Computed values

With HSE06+SOC, we obtain for Al0.4375Ga0.5625Sb/In0.875Ga0.125As on GaSb(001) a band offset CBM(In0.875Ga0.125As) − CBM(Al0.4375Ga0.5625Sb) of -1.25 eV, a band offset VBM(Al0.4375Ga0.5625Sb) − VBM(In0.875Ga0.125As) of 0.351 eV, a calculated energy gap of Al0.4375Ga0.5625Sb of 1.12 eV and a calculated energy gap of In0.875Ga0.125As of 0.218 eV. Calculations on monolayer MoSSe (Se side down) on VSe2 with r²SCAN+rVV10 with HSE06 band edges (remark: this method failed a lab check: a barrier's change between two contacts, against spectra) yield a Schottky barrier to the conduction band of 1.43 eV and a Schottky barrier to the valence band of 0.520 eV. With r²SCAN+rVV10, we obtain for ZrGeO4(001) (I41/a) with a NiSi(001) (Pnma) overlayer (remark: this method failed a lab check: work of separation) a work of separation of 1.55 J/m2. With r²SCAN+rVV10, we obtain for In2O3(100) (Ia-3) with a ZnGa2S4(100) (I-4) overlayer a work of separation of 1.21 J/m2, a shortest interfacial contact distance of 1.83 angstrom and an interface dipole of -0.299 eV. With DFT-r2SCAN, we obtain for D022 NbAl3 (space group I4/mmm) a heat of formation of -0.5 eV per atom. Calculations on orthorhombic Ga2 In1 N3 (space group No. 36) with r²SCAN+rVV10 yield an electron effective mass in the lightest direction of 0.14 m_0, a largest principal value of the conduction-band effective mass tensor of 0.15 m_0, an energy separation to the next conduction band at the CBM of 2.69 eV, a minimum energy separation to the next conduction band for states near the CBM of 2.60 eV, a magnitude of the exchange splitting of the conduction band edge of 0.00 eV and a hole effective mass in the lightest direction of 1.37 m_0. Calculations on monolayer MoSe2 on Au(100) with r²SCAN+rVV10 with HSE06 band edges (remark: this method failed a lab check: a barrier's change between two contacts, against spectra) yield a Schottky barrier to the conduction band of 0.748 eV and a Schottky barrier to the valence band of 1.06 eV. With r²SCAN+rVV10, we obtain for MgSe2(110) (Pa-3) with a HfS3(001) (P21/m) overlayer a work of separation of 0.255 J/m2, a shortest interfacial contact distance of 3.22 angstrom and an interface dipole of -0.515 eV. With r²SCAN+rVV10, we obtain for PbZrO3(001) (Pbam) with a TbTe(100) (Fm-3m) overlayer (remark: this method failed a lab check: work of separation) a work of separation of 1.96 J/m2. Calculations on Y2O3(110) (Ia-3) contacted by Au(111) (Fm-3m) with r²SCAN+rVV10 with HSE06 band edges (remark: this method failed a lab check: a barrier's change between two metals on one substrate) yield a Schottky barrier to the conduction band of 3.27 eV and a Schottky barrier to the valence band of 2.41 eV. Calculations on SrS(100) (Fm-3m) with a GeO2(100) (P42/mnm) overlayer with r²SCAN+rVV10 yield a work of separation of 0.710 J/m2, a shortest interfacial contact distance of 2.40 angstrom and an interface dipole of 2.95 eV. With r²SCAN+rVV10 with HSE06 band edges, we obtain for CdSe(100) (F-43m) contacted by NdGa2(10-12) (P6/mmm) (remark: this method failed a lab check: a barrier's change between two metals on one substrate; 4f levels left out) a Schottky barrier to the conduction band of 0.0954 eV and a Schottky barrier to the valence band of 1.29 eV. Calculations on the ZrO2(111) (Fm-3m)/PtS2(0001) (P-3m1) interface with r²SCAN+rVV10 with HSE06 band edges yield a band offset VBM(ZrO2) − VBM(PtS2) of -1.45 eV and a band offset CBM(ZrO2) − CBM(PtS2) of 2.34 eV. Calculations on the WS2(0001) (P63/mmc)/Sr2TiO4(001) (I4/mmm) interface with r²SCAN+rVV10 with HSE06 band edges yield a band offset VBM(WS2) − VBM(Sr2TiO4) of -0.213 eV and a band offset CBM(WS2) − CBM(Sr2TiO4) of -2.24 eV. Calculations on the β-Ga2O3–β-Al0.75In0.25GaO3 heterointerface, pseudomorphic on β-Al0.75In0.25GaO3(−201) with a dielectric-dependent hybrid+SOC (remark: this method failed a lab check: barrier for holes) yield a band offset VBM(β-Ga2O3) − VBM(β-Al0.75In0.25GaO3) of -0.0687 eV. With r²SCAN+rVV10, we obtain for LaAlO3(10-14) (R-3c) with a TiAl(101) (P4/mmm) overlayer (remark: this method failed a lab check: work of separation) a work of separation of 1.80 J/m2. Calculations on R-3m B6O(10-11) on Fd-3m Si(100) with r²SCAN+rVV10 with HSE06 band edges yield a band offset VBM(B6O) − VBM(Si) of -1.43 eV and a band offset CBM(B6O) − CBM(Si) of 0.254 eV. Calculations on orthorhombic Mg2 O3 Zn1 (space group No. 71) with G₀W₀@r²SCAN (with r²SCAN's spin-orbit coupling added) yield a calculated minimum direct band gap (G0W0+SOC) of 6.36 eV and a calculated Eg,dir − Eg (G0W0+SOC) of 0.72 eV. With r²SCAN+rVV10 with HSE06 band edges, we obtain for the YN(100) (Fm-3m)/ZrO2(100) (P42/nmc) interface, coincidence cell 2 a band offset VBM(YN) − VBM(ZrO2) of 2.33 eV and a band offset CBM(YN) − CBM(ZrO2) of -2.30 eV. Calculations on CaCrO4(101) (I41/amd) with an Ag(100) (Fm-3m) overlayer, coincidence cell 2 with r²SCAN+rVV10 (remark: this method failed a lab check: work of separation) yield a work of separation of 0.621 J/m2. With r²SCAN+rVV10 with HSE06 band edges, we obtain for the PrScO3(100) (Pnma)/CeO2(110) (Fm-3m) interface (remark: 4f levels left out) a band offset VBM(PrScO3) − VBM(CeO2) of 0.357 eV and a band offset CBM(PrScO3) − CBM(CeO2) of 2.95 eV. Calculations on the CdS(110) (F-43m)/AlInN2(100) (Pmc21) [wurtzite (11-20)] interface with r²SCAN+rVV10 with HSE06 band edges yield a band offset VBM(CdS) − VBM(AlInN2) of 0.378 eV and a band offset CBM(CdS) − CBM(AlInN2) of -0.0265 eV. With r²SCAN+rVV10, we obtain for Fm-3m HoTe(100) on Fm-3m CaS(100) a shortest interfacial contact distance of 2.90 angstrom and an interface dipole of 0.542 eV. With r²SCAN+rVV10, we obtain for Sr(10-10) (P63/mmc) with a MnPt(110) (P4/mmm) overlayer a work of separation of 2.23 J/m2, a shortest interfacial contact distance of 3.04 angstrom and a work function difference (MnPt minus Sr) of 1.85 eV. Calculations on SrMg2As2(0001) (P-3m1) with a HfB2(10-11) (P6/mmm) overlayer, coincidence cell 2 with r²SCAN+rVV10 yield a shortest interfacial contact distance of 2.23 angstrom and an interface dipole of 1.43 eV. With r²SCAN+rVV10 with HSE06 band edges, we obtain for the InP(110) (F-43m)/AlWO4(20-1) (C2/m) interface a band offset VBM(InP) − VBM(AlWO4) of 1.05 eV and a band offset CBM(InP) − CBM(AlWO4) of 0.102 eV. Calculations on GaAs/Al0.125Ga0.875As0.4375P0.5625 on GaAs(001) with HSE06+SOC yield a band offset CBM(Al0.125Ga0.875As0.4375P0.5625) − CBM(GaAs) of 0.214 eV, a band offset VBM(GaAs) − VBM(Al0.125Ga0.875As0.4375P0.5625) of 0.231 eV, a calculated energy gap of GaAs of 1.30 eV and a calculated energy gap of Al0.125Ga0.875As0.4375P0.5625 of 1.75 eV. Calculations on Lu2Sn2O7(110) (Fd-3m) with a ScAl3(110) (Pm-3m) overlayer with r²SCAN+rVV10 (remark: this method failed a lab check: work of separation) yield a work of separation of 3.29 J/m2. Calculations on Al(100) (Fm-3m) with an In(101) (I4/mmm) overlayer, coincidence cell 4 with r²SCAN+rVV10 yield a work of separation of 1.26 J/m2, a shortest interfacial contact distance of 2.96 angstrom and a work function difference (In minus Al) of -0.336 eV. With r²SCAN+rVV10, we obtain for CdSnP2(110) (I-42d) with an AlInAs2(112) (P-4m2) [zincblende (110)] overlayer, coincidence cell 2 a work of separation of 1.64 J/m2, a shortest interfacial contact distance of 2.35 angstrom and an interface dipole of -0.0645 eV. With DFT-r2SCAN, we obtain for MgZrO3 (space group R-3) (partner: Ru(0001)) a work of adhesion Wad on Ru(0001) (r2SCAN) of 0.42 J/m2, a wetting ratio Wad/2γ with Ru(0001) (r²SCAN) of 0.08 and an interfacial energy with Ru(0001) (r2SCAN) of 3.45 J/m2. With r²SCAN+rVV10 with HSE06 band edges, we obtain for FeAs2(010) (Pnnm) contacted by Pd2B(101) (Pnnm) (remark: this method failed a lab check: a barrier's change between two metals on one substrate) a Schottky barrier to the conduction band of 0.392 eV and a Schottky barrier to the valence band of 0.932 eV.